Computed values

* hafnium tantalum niobium carbide (HfTaNbC3) in I4mm, neutral interstitial oxygen, 30-atom cell, from the pure elements: MACE-MPA-0 (machine-learned potential) E_f 1.72 eV
* GaInNSb in R3m, neutral interstitial gallium, 28-atom cell, from the pure elements: DFT (PBE) (remark: doubtful: it includes the strain energy of another functional's geometry) E_f 1.86 eV
* R8 Si in R-3, neutral lattice vacancy (site 2 of 2), 32-atom cell, from the pure elements: WC E_f 2.44 eV
* hafnium zirconium carbide (HfZrC2) in Pmmn, neutral vacant hafnium site, 32-atom cell, from the pure elements: DFT-LDA E_f 9.76 eV
* Hf3SSe5 in Cm, neutral Se vacancy (site 1 of 5), 27-atom cell, from the pure elements: optB88-vdW (remark: doubtful: it includes the strain energy of another functional's geometry) E_f 3.58 eV
* Ti2HfCN2 in Cm, neutral N vacancy (next to 3 Hf and 3 Ti), under -1.5% of biaxial strain in the (11-20) plane, 24-atom cell, from the pure elements: DFT (PBEsol) E_f 3.08 eV
* Na3CaLuSe4 in P-43m, neutral Na-on-Lu antisite, 36-atom cell, from the pure elements: PW91 (remark: doubtful: it includes the strain energy of another functional's geometry) E_f 4.40 eV
* chalcopyrite InAgSe2 in I-42d, neutral vacant indium site, 32-atom cell, from the pure elements: SevenNet-l3i5 (machine-learned potential) E_f 3.34 eV
* hafnium tantalum carbide (HfTa2C3) in I4/mmm, neutral hafnium on the tantalum site, 30-atom cell, from the pure elements: DFT (PBE) (remark: doubtful: it includes the strain energy of another functional's geometry) E_f -0.94 eV
* indium gallium aluminum arsenide (In4GaAlAs6) in P1, neutral interstitial aluminum, 24-atom cell, from the pure elements: DFT (PBE) (remark: doubtful: it includes the strain energy of another functional's geometry) E_f 2.40 eV
* tungsten molybdenum sulfide (WMoS4) in P-6m2, neutral tungsten on the molybdenum site, 24-atom cell, from the pure elements: r2SCAN+rVV10 (remark: doubtful: it includes the strain energy of another functional's geometry) E_f 0.23 eV
* yttrium aluminum germanide (YAl2Ge2) in P-3m1, neutral aluminum on the yttrium site, 30-atom cell, from the pure elements: DFT (PBEsol) E_f 2.87 eV
* Zr2S2SeTe, neutral tellurium on the selenium site in a sheet, 36-atom cell, from the pure elements: DFT (PBE) E_f 0.70 eV
* Al2GaInSc8N12 in P-1, neutral vacant nitrogen site (site 6 of 6), 24-atom cell, from the pure elements: DFT (r2SCAN) E_f 4.73 eV
* beryllium yttrium niobium silicide (Be2YNbSi2) in P-3m1, neutral interstitial boron, under +2% of biaxial strain in the (0001) plane (on the ordered crystal's own axes), 24-atom cell, from the pure elements: DFT (PBE) (remark: doubtful: it includes the strain energy of another functional's geometry) E_f 1.52 eV
* indium gallium nitride (In3GaN4) in P3m1, neutral indium on the gallium site (site 2 of 2), 48-atom cell, from the pure elements: MACE-MPA-0 (machine-learned potential) E_f 0.60 eV
* Zr-Ga compound Zr2Ga in I4/mcm, neutral zirconium on the gallium site, 24-atom cell, Zr-rich: DFT (PBEsol) E_f 0.58 eV
* zirconium titanium oxide (ZrTi3O8) in Pm, neutral vacant oxygen site (site 2 of 8), 24-atom cell, from the pure elements: DFT (PBE) (remark: doubtful: it includes the strain energy of another functional's geometry) E_f 6.09 eV
* willemite-II Si3N4, neutral vacant nitrogen site, 56-atom cell, N-rich: SevenNet-l3i5 (machine-learned potential) E_f 5.23 eV
* TaNbO5 in Cm, neutral H interstitial, 28-atom cell, from the pure elements: MACE-MPA-0 (machine-learned potential) E_f -0.38 eV
* orthorhombic SiS2 in Ibam, neutral vacant sulfur site, 36-atom cell, S-rich: MACE-MPA-0+D3(BJ) (machine-learned potential) E_f 3.02 eV
* YAl2In2N5 in R3m, neutral N interstitial, 40-atom cell, from the pure elements: DFT (PBE) (remark: doubtful: it includes the strain energy of another functional's geometry) E_f 2.38 eV
* ZrHfGe2O8 in C2, neutral hafnium on the germanium site (site 1 of 2), 24-atom cell, from the pure elements: DFT (r2SCAN) (remark: doubtful) E_f -5.40 eV
* L10 NiZn in P4/mmm, neutral Ni-on-Zn antisite, under +3% of biaxial strain in the (001) plane, 32-atom cell, Zn-rich: PET-OMat-S (machine-learned potential) E_f 1.12 eV
* MoWSe2Te2 in P3m1, neutral molybdenum on the selenium site (next to 3 Mo), 24-atom cell, from the pure elements: rev-vdW-DF2 E_f 4.88 eV
* Ge3Si5 in P3m1, neutral vacant silicon site (site 4 of 5), 32-atom cell, Si-rich: MACE-MPA-0 (machine-learned potential) E_f 2.72 eV
* lithium beryllium arsenide (LiBeAs) in P4/nmm, neutral interstitial hydrogen, 48-atom cell, from the pure elements: DFT (PBE) E_f 1.64 eV
* ScTaGe2Te2 in P4mm, neutral Te-on-Ge antisite, 24-atom cell, from the pure elements: DFT-LDA (remark: doubtful: it includes the strain energy of another functional's geometry) E_f 0.70 eV
* GaInAlPSb2 in P21, neutral vacant gallium site, 24-atom cell, from the pure elements: PET-OMAD-S (machine-learned potential) E_f 2.08 eV
* niobium vanadium carbide (NbVC) in P3m1, neutral interstitial boron, 27-atom cell, from the pure elements: DFT (PBEsol) E_f -0.92 eV
* indium gallium arsenide (In3GaAs4) in P-43m, neutral vacant indium site, 32-atom cell, from the pure elements: PW91 (remark: doubtful: it includes the strain energy of another functional's geometry) E_f 3.15 eV
* Sn3SSeTe in P3m1, neutral vacant tin site (next to 3 S and 3 Se), 24-atom cell, from the pure elements: DFT (PBEsol) E_f 0.87 eV